When Al2 Ga1 Lu1 O6 (R3) is calculated with PBEsol (remark: doubtful), the mean Lu-site bond distance (CN = 6) is 2.217 Å.